Computed values

SiMe3(NMe2) adsorbed on α-cristobalite SiO2(101) with 4.9 Si-H per nm², molecular adsorbate, areal density 0.61 nm⁻² by HSE06-D3//r2SCAN+rVV10 (remark: not checked against measurements) → adsorption energy (negative if bound) -0.52 eV
IrCp(CO)2 adsorbed on Ir(211) precovered with 5.5 H per nm², 1.82 nm² cell by RPBE//rev-vdW-DF2 (remark: the same calculation in rev-vdW-DF2 missed its lab check on clean surfaces; an adsorbate's ring lies on the surface, and has nearly left its metal) → adsorption energy (negative if bound) -1.15 eV